DFT results

| Formula | Symmetry | System | Method | Remark | Total magnetic moment per atom [μB/atom] |
|---|---|---|---|---|---|
| tetragonal CoNiCu | I4mm, tetragonal | - | DFT-LDA | - | 0.66 |
| tetragonal BaNbMnAs2 | I-4m2, tetragonal | - | MS2 | - | 0.42 |
| triclinic Na2LiNi3O6 | P-1, triclinic | under biaxial strain of -4.5% in the (010) plane | DFT (PBE) | - | 0.25 |
| RuCoPdNi | Pmmm | - | PBE+D2 | - | 1.07 |
| rhombohedral Co3SeGe2S | R3m, rhombohedral | same cell size and shape as Co3SeSn2S | DFT-LDA | - | 0.00 |
| TaRuO4 | P21/c | +3.6% uniaxial strain along [001] | DFT (PBEsol) | - | 0.07 |
| monoclinic Co2AgCu2 | C2/m, monoclinic | -2% strain applied along the [001] axis | DFT (PBEsol) | - | 0.65 |
| trigonal VI2 | P-3m1, trigonal | - | HSEsol | - | 1.00 |
| rhombohedral ScBi2RuO6 | R3, rhombohedral | - | DFT (PBE) | - | 0.10 |
| SbFeCTe | Pmn21 | - | r2SCAN meta-GGA | - | 0.00 |
| tetragonal MnFe3 | P4/mmm, tetragonal | - | DFT (PBE) | - | 1.76 |
| Ru2FeNi | C2/m | +2.4% biaxial strain in the (001) plane | DFT (PBEsol) | - | 0.56 |
| CdI2-type MnI2 | - | pressurized to 2 GPa | HSE06 hybrid DFT | not the ground state | 1.67 |
| tetragonal Ba2HgFeS4 | P4/mmm, tetragonal | under biaxial strain of +0.5% in the (110) plane | DFT (PBE) | - | 0.40 |
| rhombohedral PbFe2SnO6 | R3, rhombohedral | -1.6% strain applied along the [0001] axis | PBE+U | - | 0.00 |
| stannite Cu2CoSnSe4 | - | - | r2SCAN meta-GGA | - | 0.35 |